decomposition of Co(CH₂CHCH₂)(CO)₃* to Co(CO)₃* + CH₂CHCH₂* on H-covered Co/Si-terminated CoSi(100) at 15.4 H/nm², 1.56 nm² cell / rev-vdW-DF2 (remark: DFT didn't follow the whole path) / Co-C distance in the transition state (breaking bond): 2.75 Å / magnitude of the transition state's imaginary frequency (rigid slab): 163 cm-1 / net Bader charge on the adsorbate in the transition state: -0.56 e / zero-point correction to the forward barrier: -0.01 eV
Si-site N complexed with H in the vicinity of the Si(001)–HfO₂ interface, 1.8 Å into the Si from interface 1, the upper (001) face of Si against HfO2 / HSE06 (remark: one site in one model; its depth differs with its charge) / net spin moment (charge state -2): 0.00 μB
SiMe3(NMe2) adsorbed on AlN(10-10), with one OH on each top Al and one H on each top N, coverage 1.08 per nm², intact / rev-vdW-DF2//r2SCAN+rVV10 (remark: not checked against measurements; the surface is metastable, as it has a lower form) / adsorption energy (negative if bound): -0.66 eV
amorphous phase of In-Ga-Zn-O with 3:1:1 cation stoichiometry, O atom (bonded to 3 In and 1 Zn; 3.24 Å from the defect) at interstitial H (charge -1; as a hydroxyl; nearest metals Zn at 2.5 Å, Ga at 2.7 Å, In at 2.7 Å, Zn at 2.7 Å and In at 2.9 Å) / LAK on r2SCAN geometries (remark: such values missed their lab check; a learned potential made the glass; it may ionize in a larger cell; metals trap two of the electrons, and in HSE06 such forms are almost never as stable as charge +1) / quadrupole coupling C_Q of ¹⁷O: -3.29 MHz
CuAu-I ordered InGaAs₂, Be-Si pair (Be_Ga–Si_In), In and Ga in alternate (001) planes (the real alloy is mostly random), charge 0, C1 symmetry, local vibrational mode: the 5th highest of 6 / r2SCAN / harmonic wavenumber: 349 cm-1 / harmonic wavenumber (³⁰Si in place of ²⁸Si at the defect's Si): 340 cm-1
wurtzite gallium nitride (P6₃mc), As-Mg pair (As_N–Mg_Ga), charge 0, spin 1/2, about C3v symmetry, nucleus: Mg with 4 N at 1.99 to 2.46 Å and 1 As at 2.52 Å, part of the defect, 2.52 Å from the atom with the most spin / DD-PBE0 on HSE06 geometries (remark: the isotropic part lacks core polarization) / isotropic ²⁵Mg hyperfine coupling a: 5.37 MHz / axial ²⁵Mg hyperfine coupling b (A∥ = a + 2b): -1.57 MHz
short-circuited W(110)/Hf₀.₅Zr₀.₅O₂(001)/W(110) capacitor with a polar Pca2_1 film, 8 cation planes thick, ordered alloy, bcc W strained to fit the film, abrupt single-domain model, polarization counted from cubic fluorite, with 1/2 F added for each outermost cation at its top interface, at the bottom electrode / RPBE on r2SCAN+rVV10 geometries (remark: the same calculation in r2SCAN+rVV10 missed its lab check; includes any change in the interface's bonding) / change in the electron barrier on polarization switching (pointing away from the electrode minus toward it): -0.41 eV
wurtzite zinc oxide (P6₃mc), Cu-Si pair (Cu_Zn–Si_Zn), charge +2, spin 1/2, about C1 symmetry, nucleus: Si with 4 O at 1.64 to 1.67 Å, part of the defect, 3.54 Å from the atom with the most spin / PBEsol on HSE06 geometries / net spin on the atom (in its Voronoi cell): 0.000 electrons
surface reaction RhH(PF₃)₄_ads → Rh(PF₃)₄_ads + H_ads on Rh(111) with 5.7 × 10¹⁴ cm⁻² of preadsorbed CO, 1.57 nm² cell / harmonic transition-state theory on optB88-vdW//rev-vdW-DF2 (remark: the same calculation in rev-vdW-DF2 missed its lab check on clean surfaces' barriers; any barrier to entering the layer is left out; may be too fast, as any rise to the separated fragments isn't counted) / log10 of the reaction probability per collision from the gas (300 °C, if the layer doesn't block it): 0.0
pristine tungsten (110) substrate, C atom (bonded to H and 2 C, and to W of the surface; C-C 1.47 to 1.49 Å, C-surface W 2.11 Å) of intact adsorbed Mo(C6H6)2, coverage 0.88 per nm² / r2SCAN+rVV10 (remark: partly dissociated, with a bond stretched by over 18%) / bond length C-H: 1.08 Å / height above the adsorbate-free surface's top heavy atom: 2.2 Å
HfZrO4 (Pc), Al on Hf's site next to Y on Zr's site, polar orthorhombic phase, Hf and Zr in alternate (001) planes, charge -1, spin 1/2, about C1 symmetry, nucleus: Hf with 7 O at 2.02 to 2.37 Å, 2.37 Å from the atom with the most spin / PBEsol on HSE06 geometries (remark: this charge is never the stable one) / net spin on the atom (in its Voronoi cell): -0.008 electrons
Ge4Se3S (P-1), Si on S's site, an ordered alloy / HSE06 / transition level above valence band (0/-2): 0.60 eV / transition level below conduction band (0/-2): 0.86 eV
Si(111), with one Br on each top Si atom, etch step (*Si)3SiBr + NH3(g) → (*Si)3Si(NH2) + HBr(g) (NH3 replacing Br), 1.15 nm² cell / transition-state theory on HSE06-D3(BJ)//r2SCAN+rVV10 with a ωB97M-V cluster correction (remark: r2SCAN+rVV10 missed its lab check on barriers) / log10 of the rate of crossing the barrier in s⁻¹ (from the gas at 1 Torr, per free site, 25 °C): -22.9 / log10 of the rate of crossing the barrier in s⁻¹ (from the gas at 1 Torr, per free site, 250 °C): -12.6 / log10 of the rate of crossing the barrier in s⁻¹ (from the gas at 1 Torr, per free site, 600 °C): -7.0 / log10 of the rate constant of crossing the barrier in s⁻¹ (from the adsorbed state, 25 °C): -16.4
antipolar orthorhombic (Pbca) HfO2 with Ti on 12.5% of the cation sites, clamped to the polar phase's (111) plane at +2% biaxial strain, in its own lowest orientation, one quasi-random Hf28Ti4O64 cell / LDA (remark: not checked against measurements) / calculated band gap (counting any defect levels): 2.86 eV
short-circuited TiN(111)/ZrO₂(001)/TiN(111) capacitor with a polar Pca2_1 film and Ti-terminated electrodes, 8 cation planes thick, rock-salt TiN strained to fit the film, abrupt single-domain model, polarization counted from cubic fluorite, with 1/2 O removed and 1/2 N added for each outermost cation at its top interface, at the bottom electrode / spin-polarized r2SCAN+rVV10 on geometries relaxed without spin (remark: the same calculation in r2SCAN+rVV10 missed its lab check; a band edge is near the Fermi level in r2SCAN+rVV10, so carriers may spill into the film; electrons in the film probably pin an interface's barrier; includes any change in the interface's bonding) / change in the electron barrier on polarization switching (pointing away from the electrode minus toward it): 0.58 eV
amorphous phase of In-Ga-Zn-O with 1:3:6 cation stoichiometry, O atom (neighbours Ga at 1.87 Å (which has 5 O), Zn at 1.87 Å (4 O), Zn at 2.00 Å (5 O); 3.89 Å from the defect) at an O vacancy holding one H (charge -1; as H on metal; the missing O was bonded to 1 In, 1 Ga and 2 Zn; nearest metals Zn at 1.5 Å, Ga at 1.7 Å, Zn at 2.0 Å, In at 2.6 Å and Ga at 3.5 Å) / LAK ΔSCF on r2SCAN geometries (remark: not checked against measurements; a learned potential made the glass; metals trap two of the electrons, and in HSE06 such forms are almost never as stable as charge +1; without the cell's charged background, about 0.2 eV higher per unit of positive charge) / core-level O 1s binding-energy shift (relative to its element's mean in the defect-free film): -0.35 eV
amorphous InGaZnO₄ with a surface OH density of 6.9 nm⁻², band of the bend of OH bonded to Ga and In (one mode per cell) at the reacting site after the step O-HfCl3* + H2O → O-HfCl2(OH)* + HCl (earlier: HfCl4 binds at O-H and loses Cl as HCl), 1.2 nm² cell / r2SCAN+rVV10 (remark: one small patch, and a learned potential made the glass; other bonds also changed, which the equation doesn't show; the product may have lower forms) / share of the named motion in the band: 74 %
4H-silicon carbide, S replacing Si (S_Si), 4H polytype, charge -1, spin 1/2, on the quasi-cubic site of Si, about Cs symmetry, nucleus: Si with 4 C at 1.88 to 1.89 Å, 3.47 Å from the atom with the most spin, mean of 2 alike / PBEsol on HSE06 geometries / net spin on the atom (in its Voronoi cell): 0.003 electrons
a-Ga-Zn-O (cation ratio Ga:Zn = 1:2), Zn atom (bonded to 3 O and 1 H; to 4 O without the defect; 1.69 Å from the defect) at an O vacancy holding two H (charge +2; as one H on metal and a hydroxyl; the missing O was bonded to 4 Zn; nearest metals Zn at 1.8 Å, Zn at 1.9 Å, Zn at 2.1 Å, Zn at 2.4 Å and Zn at 3.4 Å) / HSE06 on r2SCAN geometries (remark: such values missed their lab check; a learned potential made the glass) / quadrupole coupling C_Q of ⁶⁷Zn: 17.0 MHz
gas-phase reaction Pt(CO)3(NMe3) → Pt(CO)2(NMe3) + CO / ωB97M-V//PBE0-D3(BJ) (remark: not checked against measurements) / Gibbs energy of reaction at 298 K and 1 bar: 13 kJ/mol / Gibbs energy of reaction at 500 K and 1 bar: -21 kJ/mol
gaseous Ta(CF3)F4, name: tetrafluoro(trifluoromethyl)tantalum / G0W0@ωB97X-D3(BJ)//ωB97X-D3(BJ) (remark: not checked against measurements) / binding energy of occupied level 7 (counted from the highest, with levels of like energy grouped): 17.4 eV / binding energy of occupied level 8 (counted from the highest, with levels of like energy grouped): 17.9 eV / binding energy of occupied level 9 (counted from the highest, with levels of like energy grouped): 18.2 eV / binding energy of occupied level 10 (counted from the highest, with levels of like energy grouped): 19.8 eV / binding energy of occupied level 11 (counted from the highest, with levels of like energy grouped): 20.7 eV / binding energy of occupied level 12 (counted from the highest, with levels of like energy grouped): 23.9 eV
Nb(110) slab, initially bare, with S surface coverage of 1.1 atoms per square nanometre, removal of one surface atom as Nb(g), 0.92 nm² cell / r2SCAN+rVV10 (remark: not checked against measurements; an upper bound) / removal energy (at the easiest site found, with any ligands taken from the surface): 8.07 eV
nickel (Fm3̄m), freestanding 2.2 nm (111) film, 11 atomic layers, 300 K, current along [10-1] / RPBE on rescaled PBEsol geometries (remark: not checked against measurements) / ballistic conductance per width (Fermi level shifted by -0.2 eV): 44.3 G₀/nm / ballistic conductance per width (Fermi level shifted by -0.1 eV): 44.2 G₀/nm / ballistic conductance per width (Fermi level shifted by +0.1 eV): 45.9 G₀/nm / ballistic conductance per width (Fermi level shifted by +0.2 eV): 41.3 G₀/nm
amorphous In-Ga-Zn oxide (In:Ga:Zn = 3:2:1), Zn atom (neighbours O at 1.94, 1.96 and 2.04 Å; nearest metal Ga at 2.55 Å; 1.87 Å from the defect) at an O vacancy holding one H (charge 0; as H on metal; the missing O was bonded to 1 In, 1 Ga and 2 Zn; nearest metals Zn at 1.9 Å, Ga at 1.9 Å, Zn at 2.4 Å, In at 2.4 Å and Ga at 2.6 Å) / HSE06 on r2SCAN geometries (remark: a learned potential made the glass; this form is never the stable one in HSE06) / net s spin on the atom (in its PAW sphere): 0.046 electrons / net p spin on the atom (in its PAW sphere): 0.057 electrons / net d spin on the atom (in its PAW sphere): 0.022 electrons
vacant As site close to the coherent, pseudomorphic In₀.₅Ga₀.₅As/InP(001) interface, 9.6 Å into the In0.5Ga0.5As from interface 2, at a site bonded to 2 Ga + 2 In / HSE06 (remark: one site in one model; one charge is only metastable; the defect moves or rebonds away from this site; not converged with the cell's size; this method missed its lab check) / transition level above valence band of In0.5Ga0.5As (-1/-3): 1.05 eV / transition level below conduction band of In0.5Ga0.5As (-1/-3): -0.54 eV / transition level above valence band of InP (-1/-3): 1.52 eV / transition level below conduction band of InP (-1/-3): -0.19 eV / transition level above valence band of In0.5Ga0.5As (-2/-3): 0.96 eV / transition level below conduction band of In0.5Ga0.5As (-2/-3): -0.44 eV
a-In-Zn-O (cation ratio In:Zn = 2:1), O atom (of a hydroxyl; neighbours In at 2.23 Å (which has 5 O), In at 2.25 Å (5 O), In at 2.29 Å (6 O); H at 0.993 Å; 0.99 Å from the defect) at interstitial H (charge +1; as a hydroxyl; nearest metals Zn at 2.3 Å, In at 2.6 Å, In at 2.7 Å, In at 2.8 Å and In at 3.0 Å) / LAK on r2SCAN geometries (remark: such values missed their lab check; a learned potential made the glass) / quadrupole coupling C_Q of ¹⁷O: -5.22 MHz / field-gradient asymmetry η: 0.23
one additional S atom incorporated in an amorphous Ti₃₇Al₂₇C₃₆ matrix, in one cell, at the highest saddle of the easiest endless path, with nearby atoms Al 2.39, Al 2.41, Ti 2.45, Ti 2.45, Ti 2.55, Al 2.74 Å away, without zero-point energy / PBEsol on rescaled r2SCAN geometries (remark: not checked against measurements; a most stable site has a host atom moved to another place, and a lower one may have been missed; for H in metallic glasses such barriers are mostly above the measured ones; a learned potential made the glass) / activation energy of diffusion: 1.94 eV
ZB gallium arsenide, Mg-O pair (Mg_Ga–O_As), in its lowest form at each charge / HSE06 / change in formation energy at a hydrostatic volume change of -1.5% (charge -1, Fermi level at the valence band top): -92 meV / change in formation energy at -2% biaxial strain in the (001) plane in the most favourable orientation (charge -1, Fermi level at the valence band top): -364 meV / change in formation energy at -1% strain under uniaxial stress along [110] in the most favourable orientation (charge -1, Fermi level at the valence band top): -148 meV / change in formation energy at +1% strain under uniaxial stress along [110] in the most favourable orientation (charge -1, Fermi level at the valence band top): -56 meV
monolayer H-MoTe2 on a polar monolayer of α-In2Se3, 2×2 on √3×√3 cells, rotated by 30°, the polar layer strained to fit, the polar layer's dipole away from H-MoTe2, which lies on its sixfold side / rev-vdW-DF2 (remark: not checked against measurements; rough, as the gap is nearly or fully closed) / electrostatic potential step (vacuum above minus below): -0.634 V
Ru₇₂Ta₁₈C₁₀ in amorphous form, melt-quenched / PBEsol (remark: a learned potential made the glass) / density of states at the Fermi level: 0.81 states/(eV atom)
isolated Zn adatom on NH-terminated TiN(111) (1 ML NH on the sites of the next N layer) / r2SCAN+rVV10 (remark: this method missed its lab check on metal adatoms; an idealized termination) / adsorption energy from the free atom (negative if bound): -0.210 eV
tantalum disilicide (P6₂22), Zr solute, rich limits set by the pure elements or spontaneous vacancies, ignoring other compounds / RPBE on r2SCAN geometries (remark: the same calculation in r2SCAN missed its lab check; this route is in doubt) / equilibrium activation energy of diffusion by Ta vacancies, from its most stable site (Ta-rich): 8.27 eV / equilibrium activation energy of diffusion by Ta vacancies, from its most stable site (Si-rich): 6.93 eV